{"formula": "HoNiGa₂", "sg": "Cmcm", "case": "(170) surface plane, treated as non-magnetic", "xc": "r²SCAN", "E_vac − E_F [eV]": 3.37}
{"formula": "Co5SiB2", "sg": "I4/mcm", "case": "(112) surface", "xc": "r²SCAN", "E_vac − E_F [eV]": 4.42}